Calculated properties

Crystal, Space group, Functional, Calculated onset above band gap [eV], Onset of direct absorption at 10 per μm [eV], Direct absorption at 589 nm [per μm], Efficiency of an ideal solar cell 0.5 μm thick by direct absorption [%]
RbCdPuS₃ (rubidium cadmium plutonium sulfide), No. 11, r²SCAN+rVV10 shifted to the HSE06 gap, 0.21, 3.46, 0.075, 14.8
Sr3Sc2Bi4, C2/m, r²SCAN+rVV10 shifted to the HSE06 gap, 0.15, 1.31, 29, 25.0
CsTl₂PbBr₅ (cesium thallium lead bromide), No. 71, r²SCAN shifted to the HSE06 gap + spin-orbit coupling, 0.00, 2.76, 0.00, 15.2
HgS (mercury sulfide), No. 59, r²SCAN+rVV10 shifted to the HSE06 gap, 0.04, 2.19, 9.2, 28.1